According to optB88-vdW//rev-vdW-DF2, SiF4* → SiF3* + F* on Mo(321) precovered with 16.2 Si/nm² (A = 1.11 nm²) (remark: the same calculation in rev-vdW-DF2 missed its lab check on clean surfaces' barriers; the surface itself rearranges) has a reverse activation barrier from the separately adsorbed products of 1.46 eV.
According to rev-vdW-DF2, the reaction Ir(CH2CHCH2)3(g) + 1/2 [Al(N(CH3)2)3]2(g) → IrAl(s) + 3 CH3CHCH2(g) + 3 HCN(g) + 3 CH4(g) (remark: this method missed its lab check, putting depositions too far uphill) has a reaction energy from total electronic energies of 1.49 eV, a Gibbs free energy of reaction at 200 °C and 1 bar partial pressure of each gas of -4.94 eV, a Gibbs free energy of reaction at 300 °C and 1 bar partial pressure of each gas of -6.15 eV and a Gibbs free energy of reaction at 400 °C and 1 bar partial pressure of each gas of -7.35 eV.